First-principles data

DFT-HSE06 run on triclinic C13H11N3O2 (P-1, triclinic) finished: calculated VBM–CBM gap = 2.8 eV